First-principles data

## tetragonal Ir₂MnMo (P4/mmm, #123)
r2SCAN results
absorption of a small sphere in water (400 to 700 nm): 6.6 μm²/μm³
absorption of a small sphere in water (700 to 1350 nm): 3.0 μm²/μm³

## La2YRh9 (R-3m)
r2SCAN results
absorption of a small sphere in water (400 to 700 nm): 12 μm²/μm³
absorption of a small sphere in water (700 to 1350 nm): 3.4 μm²/μm³

## SrCuAuSi2 (I-4m2)
r2SCAN results
absorption of a small sphere in water (400 to 700 nm): 18 μm²/μm³
absorption of a small sphere in water (700 to 1350 nm): 9.9 μm²/μm³

## tetragonal AuGaNb₂ (P4/mmm, #123)
r2SCAN results
absorption of a small sphere in water (400 to 700 nm): 15 μm²/μm³
absorption of a small sphere in water (700 to 1350 nm): 5.0 μm²/μm³

## orthorhombic LaMgSi (Pnma, #62)
r2SCAN results
absorption of a small sphere in water (400 to 700 nm): 13 μm²/μm³
absorption of a small sphere in water (700 to 1350 nm): 4.6 μm²/μm³

## hexagonal AlSc₆Sn₂ (P6̄2m, #189)
r2SCAN results
absorption of a small sphere in water (400 to 700 nm): 18 μm²/μm³
absorption of a small sphere in water (700 to 1350 nm): 4.2 μm²/μm³

## trigonal Am₂O₆Pu (P3̄m1, #164)
r2SCAN+U results
absorption of a small sphere in water (400 to 700 nm): 7.7 μm²/μm³
absorption of a small sphere in water (700 to 1350 nm): 15 μm²/μm³

## rhombohedral Ba₂NiPd (R3m, #160)
r2SCAN+rVV10 results
absorption of a small sphere in water (400 to 700 nm): 22 μm²/μm³
absorption of a small sphere in water (700 to 1350 nm): 9.1 μm²/μm³

## tetragonal NNiSiSr (P4/nmm, #129)
r2SCAN results
absorption of a small sphere in water (400 to 700 nm): 22 μm²/μm³
absorption of a small sphere in water (700 to 1350 nm): 10 μm²/μm³

## L21 GeMnRh₂
r2SCAN results
absorption of a small sphere in water (400 to 700 nm): 14 μm²/μm³
absorption of a small sphere in water (700 to 1350 nm): 7.0 μm²/μm³

## orthorhombic Al₃Ni₄Zr₂ (Cmce, #64)
r2SCAN results
absorption of a small sphere in water (400 to 700 nm): 17 μm²/μm³
absorption of a small sphere in water (700 to 1350 nm): 4.9 μm²/μm³

## tetragonal NbTaZr (I4mm, #107)
r2SCAN results
absorption of a small sphere in water (400 to 700 nm): 16 μm²/μm³
absorption of a small sphere in water (700 to 1350 nm): 4.0 μm²/μm³

## ZrIr (P21/m)
r2SCAN results
absorption of a small sphere in water (400 to 700 nm): 12 μm²/μm³
absorption of a small sphere in water (700 to 1350 nm): 4.6 μm²/μm³

## tetragonal BaP₂Ru₂ (I4/mmm, #139)
r2SCAN results
absorption of a small sphere in water (400 to 700 nm): 17 μm²/μm³
absorption of a small sphere in water (700 to 1350 nm): 5.3 μm²/μm³

## trigonal GeSnSr (P3m1, #156)
r2SCAN results
absorption of a small sphere in water (400 to 700 nm): 8.4 μm²/μm³
absorption of a small sphere in water (700 to 1350 nm): 2.2 μm²/μm³

## Sc6SiS5 (C2/m)
r2SCAN results
absorption of a small sphere in water (400 to 700 nm): 21 μm²/μm³
absorption of a small sphere in water (700 to 1350 nm): 22 μm²/μm³

## monoclinic CuGaLa (C2/m, #12)
r2SCAN results
absorption of a small sphere in water (400 to 700 nm): 18 μm²/μm³
absorption of a small sphere in water (700 to 1350 nm): 6.0 μm²/μm³

## tetragonal Rh₄SiTiZn₂ (P4/mmm, #123)
r2SCAN results
absorption of a small sphere in water (400 to 700 nm): 9.2 μm²/μm³
absorption of a small sphere in water (700 to 1350 nm): 4.5 μm²/μm³

## cubic AgLa₂Ru (Fm3̄m, #225)
r2SCAN results
absorption of a small sphere in water (400 to 700 nm): 14 μm²/μm³
absorption of a small sphere in water (700 to 1350 nm): 5.2 μm²/μm³

## cubic Ba₆FIn₂O (Fm3̄m, #225)
r2SCAN+rVV10 results
absorption of a small sphere in water (400 to 700 nm): 29 μm²/μm³
absorption of a small sphere in water (700 to 1350 nm): 8.6 μm²/μm³

## tetragonal Al₆HfSc (P4/mmm, #123)
r2SCAN results
absorption of a small sphere in water (400 to 700 nm): 11 μm²/μm³
absorption of a small sphere in water (700 to 1350 nm): 7.0 μm²/μm³

## ScFe4B2 (Cmmm)
r2SCAN results
absorption of a small sphere in water (400 to 700 nm): 15 μm²/μm³
absorption of a small sphere in water (700 to 1350 nm): 4.8 μm²/μm³

## monoclinic Mo₂NiRh₆ (C2/m, #12)
r2SCAN results
absorption of a small sphere in water (400 to 700 nm): 6.2 μm²/μm³
absorption of a small sphere in water (700 to 1350 nm): 2.2 μm²/μm³

## tetragonal LaMg₂Sn (P4/mmm, #123)
r2SCAN results
absorption of a small sphere in water (400 to 700 nm): 19 μm²/μm³
absorption of a small sphere in water (700 to 1350 nm): 5.5 μm²/μm³

## LaFe4P12 (Im-3)
r2SCAN results
absorption of a small sphere in water (400 to 700 nm): 4.4 μm²/μm³
absorption of a small sphere in water (700 to 1350 nm): 0.75 μm²/μm³

## tetragonal Ag₃Ga₄MgSr₂ (P4̄m2, #115)
r2SCAN results
absorption of a small sphere in water (400 to 700 nm): 32 μm²/μm³
absorption of a small sphere in water (700 to 1350 nm): 3.8 μm²/μm³

## cubic Fe₂ScZr (Fm3̄m, #225)
r2SCAN results
absorption of a small sphere in water (400 to 700 nm): 14 μm²/μm³
absorption of a small sphere in water (700 to 1350 nm): 3.8 μm²/μm³

## orthorhombic CaCuZn₂ (Cmcm, #63)
r2SCAN results
absorption of a small sphere in water (400 to 700 nm): 23 μm²/μm³
absorption of a small sphere in water (700 to 1350 nm): 3.8 μm²/μm³

## tetragonal Mn₄Ta₅Ti (P4/mmm, #123)
r2SCAN results
absorption of a small sphere in water (400 to 700 nm): 8.2 μm²/μm³
absorption of a small sphere in water (700 to 1350 nm): 3.5 μm²/μm³

## orthorhombic Ca₃P₄Rh₄ (Immm, #71)
r2SCAN results
absorption of a small sphere in water (400 to 700 nm): 21 μm²/μm³
absorption of a small sphere in water (700 to 1350 nm): 6.2 μm²/μm³

## orthorhombic Ge₃HfPt₃Sc₂ (Amm2, #38)
r2SCAN results
absorption of a small sphere in water (400 to 700 nm): 13 μm²/μm³
absorption of a small sphere in water (700 to 1350 nm): 5.8 μm²/μm³

## monoclinic BCY (C2/m, #12)
r2SCAN results
absorption of a small sphere in water (400 to 700 nm): 22 μm²/μm³
absorption of a small sphere in water (700 to 1350 nm): 11 μm²/μm³